Simulation summary

| compound | space group | system | theory | mean atomic volume [Å³/atom] |
|---|---|---|---|---|
| Pt3Cd | Pm-3m | -1.6% biaxial strain in the (001) plane | DFT (PBEsol) | 15.6 |
| ZrHfC2 | R3m | - | DFT (PBEsol) | 15.8 |